Within r²SCAN+U, Na2CuCrF7 (space group Pnma) is found to have an electron effective mass for density of states calculations of 21 m_e, an effective density of states in the conduction band at 300 K of 2.4e+21 cm^-3, an energy of the next same-spin conduction band above the lowest conduction band of 0.00 eV, a density-of-states mass m_d* for holes of 22 m_e, a valence-band effective DOS at 300 K of 2.5e+21 cm^-3 and an energy separation to the next valence band of the same spin of 0.00 eV.

CsOsCl6 (space group R-3m) was studied in r²SCAN+rVV10, where its electron effective mass for density of states calculations equals 25 m_e, its effective density of states in the conduction band at 300 K equals 3.1e+21 cm^-3, its energy of the next same-spin conduction band above the lowest conduction band equals 0.02 eV, its effective mass of holes equals 9.4 m_e, its density-of-states mass m_d* for holes equals 16 m_e and its valence-band effective DOS at 300 K equals 1.7e+21 cm^-3.

Within r²SCAN+rVV10, Rb2KSbSe4 (space group I-42m) is found to have an electron effective mass for density of states calculations of 0.74 m_e, an effective density of states in the conduction band at 300 K of 1.6e+19 cm^-3, a CB1–CB2 separation of 1.99 eV, an effective mass of holes of 1.8 m_e, a density-of-states mass m_d* for holes of 2.7 m_e and a valence-band effective DOS at 300 K of 1.1e+20 cm^-3.

C2H8Br2N2Zn (space group Ima2) was studied in r²SCAN+rVV10, where its electron effective mass for density of states calculations equals 1.5 m_e, its effective density of states in the conduction band at 300 K equals 4.7e+19 cm^-3, its CB1–CB2 separation equals 0.59 eV, its effective mass of holes equals 5.6 m_e, its density-of-states mass m_d* for holes equals 8.0 m_e and its valence-band effective DOS at 300 K equals 5.7e+20 cm^-3.

Within r²SCAN+U+rVV10, BaMnH2Cl8 (space group C2/m) is found to have an electron effective mass for density of states calculations of 20 m_e, an effective density of states in the conduction band at 300 K of 2.3e+21 cm^-3, an energy of the next same-spin conduction band above the lowest conduction band of 0.11 eV, an effective mass of holes of 2.5 m_e, a density-of-states mass m_d* for holes of 6.4 m_e and a valence-band effective DOS at 300 K of 4.1e+20 cm^-3.

Fr2KGdI6 (space group Fm-3m) was studied in r²SCAN+rVV10, where its electron effective mass for density of states calculations equals 23 m_e, its effective density of states in the conduction band at 300 K equals 2.8e+21 cm^-3, its energy of the next same-spin conduction band above the lowest conduction band equals 0.04 eV, its energy distance to the bottom of the conduction band of opposite spin equals 0.71 eV, its effective mass of holes equals 1.6 m_e and its density-of-states mass m_d* for holes equals 5.8 m_e.

Within r²SCAN+rVV10, Bi2Se2Cl7 (space group P4/n) is found to have an electron effective mass for density of states calculations of 8.0 m_e, an effective density of states in the conduction band at 300 K of 5.7e+20 cm^-3, a CB1–CB2 separation of 0.00 eV, an effective mass of holes of 7.7 m_e, a density-of-states mass m_d* for holes of 13 m_e and a valence-band effective DOS at 300 K of 1.1e+21 cm^-3.

Within r²SCAN+U, CeGdCl3 (space group C2/m) is found to have an electron effective mass for density of states calculations of 17 m_e, an effective density of states in the conduction band at 300 K of 1.8e+21 cm^-3, an energy of the next same-spin conduction band above the lowest conduction band of 0.00 eV, an effective mass of holes of 5.8 m_e, a density-of-states mass m_d* for holes of 6.7 m_e and a valence-band effective DOS at 300 K of 4.3e+20 cm^-3.

Within DFT (r2SCAN), Ce2PuN4 (space group Pbam) is found to have an electron effective mass for density of states calculations of 4.0 m_e, an effective density of states in the conduction band at 300 K of 2e+20 cm^-3, an energy of the next same-spin conduction band above the lowest conduction band of 0.00 eV, an energy distance to the bottom of the conduction band of opposite spin of 0.13 eV, an effective mass of holes of 2.4 m_e and a density-of-states mass m_d* for holes of 5.3 m_e.

K2AtCl (space group R-3m) was studied in r²SCAN+rVV10, where its electron effective mass for density of states calculations equals 0.35 m_e, its effective density of states in the conduction band at 300 K equals 5.1e+18 cm^-3, its CB1–CB2 separation equals 1.90 eV, its effective mass of holes equals 2.1 m_e, its density-of-states mass m_d* for holes equals 4.7 m_e and its valence-band effective DOS at 300 K equals 2.6e+20 cm^-3.

Within r²SCAN+rVV10, C11H18O3 (space group P21) is found to have an electron effective mass for density of states calculations of 4.5 m_e, an effective density of states in the conduction band at 300 K of 2.4e+20 cm^-3, a CB1–CB2 separation of 0.20 eV, an effective mass of holes of 18 m_e, a density-of-states mass m_d* for holes of 13 m_e and a valence-band effective DOS at 300 K of 1.2e+21 cm^-3.

Within r²SCAN+rVV10, Ba4SrTe5 (space group I4/mmm) is found to have an electron effective mass for density of states calculations of 0.71 m_e, an effective density of states in the conduction band at 300 K of 1.5e+19 cm^-3, a CB1–CB2 separation of 0.10 eV, an effective mass of holes of 0.68 m_e, a density-of-states mass m_d* for holes of 1.6 m_e and a valence-band effective DOS at 300 K of 5e+19 cm^-3.

Within DFT (r2SCAN), LiTlZrF6 (space group P-31c) is found to have an electron effective mass for density of states calculations of 3.3 m_e, an effective density of states in the conduction band at 300 K of 1.5e+20 cm^-3, a CB1–CB2 separation of 0.04 eV, an effective mass of holes of 1.8 m_e, a density-of-states mass m_d* for holes of 2.1 m_e and a valence-band effective DOS at 300 K of 7.7e+19 cm^-3.

Within r²SCAN+rVV10, KAgLa2Br8 (space group P2/m) is found to have an electron effective mass for density of states calculations of 10 m_e, an effective density of states in the conduction band at 300 K of 8.3e+20 cm^-3, a CB1–CB2 separation of 0.08 eV, an effective mass of holes of 2.3 m_e, a density-of-states mass m_d* for holes of 5.3 m_e and a valence-band effective DOS at 300 K of 3.1e+20 cm^-3.

Within DFT (r2SCAN), RbMgInO3 (space group Cmcm) is found to have an electron effective mass for density of states calculations of 0.32 m_e, an effective density of states in the conduction band at 300 K of 4.6e+18 cm^-3, a CB1–CB2 separation of 2.99 eV, an effective mass of holes of 2.4 m_e, a density-of-states mass m_d* for holes of 10 m_e and a valence-band effective DOS at 300 K of 8.1e+20 cm^-3.

Within r²SCAN+U+rVV10, KMn2InCl8 (space group C2/m) is found to have an electron effective mass for density of states calculations of 0.71 m_e, an effective density of states in the conduction band at 300 K of 1.5e+19 cm^-3, an energy of the next same-spin conduction band above the lowest conduction band of 0.40 eV, an effective mass of holes of 8.0 m_e, a density-of-states mass m_d* for holes of 6.6 m_e and a valence-band effective DOS at 300 K of 4.3e+20 cm^-3.

Rb2CaBe2Se4 (space group C2/m) was studied in r²SCAN+rVV10, where its electron effective mass for density of states calculations equals 0.63 m_e, its effective density of states in the conduction band at 300 K equals 1.2e+19 cm^-3, its CB1–CB2 separation equals 0.18 eV, its effective mass of holes equals 0.86 m_e, its density-of-states mass m_d* for holes equals 2.2 m_e and its valence-band effective DOS at 300 K equals 8.3e+19 cm^-3.

Within DFT (r2SCAN), Li7OF5 (space group Cmcm) is found to have an electron effective mass for density of states calculations of 1.0 m_e, an effective density of states in the conduction band at 300 K of 2.6e+19 cm^-3, a CB1–CB2 separation of 0.00 eV, an effective mass of holes of 1.7 m_e, a density-of-states mass m_d* for holes of 9.6 m_e and a valence-band effective DOS at 300 K of 7.5e+20 cm^-3.

NaBaIF2 (space group P4mm) was studied in r²SCAN+rVV10, where its electron effective mass for density of states calculations equals 0.43 m_e, its effective density of states in the conduction band at 300 K equals 7.2e+18 cm^-3, its CB1–CB2 separation equals 0.77 eV, its effective mass of holes equals 1.6 m_e, its density-of-states mass m_d* for holes equals 14 m_e and its valence-band effective DOS at 300 K equals 1.3e+21 cm^-3.

Ca2SeS (space group P4/mmm) was studied in DFT (r2SCAN), where its electron effective mass for density of states calculations equals 0.94 m_e, its effective density of states in the conduction band at 300 K equals 2.3e+19 cm^-3, its CB1–CB2 separation equals 0.00 eV, its effective mass of holes equals 0.81 m_e, its density-of-states mass m_d* for holes equals 1.4 m_e and its valence-band effective DOS at 300 K equals 4.3e+19 cm^-3.

Within DFT (r2SCAN), Lu2CdS4 thiospinel is found to have an electron effective mass for density of states calculations of 0.26 m_e, an effective density of states in the conduction band at 300 K of 3.3e+18 cm^-3, a CB1–CB2 separation of 1.16 eV, an effective mass of holes of 0.96 m_e, a density-of-states mass m_d* for holes of 2.4 m_e and a valence-band effective DOS at 300 K of 9.2e+19 cm^-3.

KCrSe2 (space group R-3m) was studied in DFT (r2SCAN), where its electron effective mass for density of states calculations equals 1.1 m_e, its effective density of states in the conduction band at 300 K equals 2.8e+19 cm^-3, its energy of the next same-spin conduction band above the lowest conduction band equals 0.76 eV, its energy distance to the bottom of the conduction band of opposite spin equals 0.74 eV, its effective mass of holes equals 1.8 m_e and its density-of-states mass m_d* for holes equals 2.1 m_e.

Within DFT (r2SCAN), Na4FeU3N8 (space group C2/m) is found to have an electron effective mass for density of states calculations of 4.5 m_e, an effective density of states in the conduction band at 300 K of 2.4e+20 cm^-3, an energy of the next same-spin conduction band above the lowest conduction band of 0.04 eV, an effective mass of holes of 7.2 m_e, a density-of-states mass m_d* for holes of 6.7 m_e and a valence-band effective DOS at 300 K of 4.4e+20 cm^-3.

V4OF11 (space group P1) was studied in r²SCAN+U, where its electron effective mass for density of states calculations equals 7.6 m_e, its effective density of states in the conduction band at 300 K equals 5.3e+20 cm^-3, its energy of the next same-spin conduction band above the lowest conduction band equals 0.02 eV, its energy distance to the bottom of the conduction band of opposite spin equals 1.15 eV, its effective mass of holes equals 18 m_e and its density-of-states mass m_d* for holes equals 6.2 m_e.

C10H24N2NiO6 (space group C2) was studied in r²SCAN+rVV10, where its electron effective mass for density of states calculations equals 13 m_e, its effective density of states in the conduction band at 300 K equals 1.1e+21 cm^-3, its energy of the next same-spin conduction band above the lowest conduction band equals 0.17 eV, its energy distance to the bottom of the conduction band of opposite spin equals 0.75 eV, its effective mass of holes equals 6.9 m_e and its density-of-states mass m_d* for holes equals 3.5 m_e.

TlPbTmCl6 (space group P-31c) was studied in r²SCAN+rVV10, where its electron effective mass for density of states calculations equals 1.4 m_e, its effective density of states in the conduction band at 300 K equals 4.2e+19 cm^-3, its CB1–CB2 separation equals 0.00 eV, its effective mass of holes equals 1.4 m_e, its density-of-states mass m_d* for holes equals 1.4 m_e and its valence-band effective DOS at 300 K equals 4.3e+19 cm^-3.

C23H45N3O3 (space group P1) was studied in r²SCAN+rVV10, where its electron effective mass for density of states calculations equals 2.7 m_e, its effective density of states in the conduction band at 300 K equals 1.1e+20 cm^-3, its CB1–CB2 separation equals 0.01 eV, its effective mass of holes equals 4.2 m_e, its density-of-states mass m_d* for holes equals 3.4 m_e and its valence-band effective DOS at 300 K equals 1.6e+20 cm^-3.

MgCr2O(PO4)2 (space group Pnma) was studied in r²SCAN+U, where its electron effective mass for density of states calculations equals 7.3 m_e, its effective density of states in the conduction band at 300 K equals 4.9e+20 cm^-3, its energy of the next same-spin conduction band above the lowest conduction band equals 0.00 eV, its energy distance to the bottom of the conduction band of opposite spin equals 0.62 eV, its effective mass of holes equals 8.1 m_e and its density-of-states mass m_d* for holes equals 9.2 m_e.

Within DFT (r2SCAN), GdCuO2 (space group P63/mmc) is found to have an electron effective mass for density of states calculations of 2.3 m_e, an effective density of states in the conduction band at 300 K of 8.8e+19 cm^-3, an energy of the next same-spin conduction band above the lowest conduction band of 0.00 eV, an effective mass of holes of 5.4 m_e, a density-of-states mass m_d* for holes of 14 m_e and a valence-band effective DOS at 300 K of 1.4e+21 cm^-3.

BaMgMoF7 (space group P21/c) was studied in r²SCAN+U, where its electron effective mass for density of states calculations equals 27 m_e, its effective density of states in the conduction band at 300 K equals 3.6e+21 cm^-3, its energy of the next same-spin conduction band above the lowest conduction band equals 0.00 eV, its density-of-states mass m_d* for holes equals 35 m_e, its valence-band effective DOS at 300 K equals 5.2e+21 cm^-3 and its energy separation to the next valence band of the same spin equals 0.00 eV.

Within DFT (r2SCAN), K3Bi3SnO8 (space group R-3m) is found to have an electron effective mass for density of states calculations of 0.66 m_e, an effective density of states in the conduction band at 300 K of 1.4e+19 cm^-3, a CB1–CB2 separation of 1.10 eV, an effective mass of holes of 2.1 m_e, a density-of-states mass m_d* for holes of 4.7 m_e and a valence-band effective DOS at 300 K of 2.5e+20 cm^-3.

N2BrCl (space group C2/c) was studied in r²SCAN+rVV10, where its electron effective mass for density of states calculations equals 15 m_e, its effective density of states in the conduction band at 300 K equals 1.5e+21 cm^-3, its CB1–CB2 separation equals 0.01 eV, its effective mass of holes equals 1.8 m_e, its density-of-states mass m_d* for holes equals 3.3 m_e and its valence-band effective DOS at 300 K equals 1.5e+20 cm^-3.